* tetragonal Ga₂In₂Y (No. 139): r2SCAN meta-GGA computed band gap Eg 0.0 eV
* Zr2VC2N (I4/mmm), on the lattice of Zr2TaC2N: PBEsol+DMFT largest long-lived d-shell local moment in the paramagnetic state 1.430 μB, maximum short-time (τ = 0) d-shell moment 2.058 μB
* Rb2InSbTe4 (P2/m): r2SCAN meta-GGA average distance from the In site to its 6 nearest neighbors 3.035 Å
* tetragonal NbSiP (No. 129), +4.5% shear strain between [001] and [110]: HSE06 hybrid DFT (remark: without LO-TO splitting) highest Γ-point phonon frequency 474 cm-1
* rhombohedral Al₄In₃P₄As₃ (No. 160), at 3 GPa: HSE06 hybrid DFT lowest zone-center optical phonon frequency (negative if imaginary) 34.07 cm-1
* tetragonal Ta₄N₃ (No. 139), +2.4% uniaxial strain along [001], other dimensions held: HSE06 hybrid DFT lowest zone-center optical phonon frequency (negative if imaginary) 49.31 cm-1
* Ta3Nb2Bi (Cmmm): SevenNet-l3i5 (machine-learned potential) (remark: doubtful: it relaxed to a cell whose proportions differ from the given one's by over 8%) E_form 0.2 eV per atom
* trigonal ReWSe₃Te (No. 156): DFT-LDA N(E) within ~0.4 eV of EF 0.487 states/eV per atom, highest spin magnetic moment among all atomic sites 0.008 μB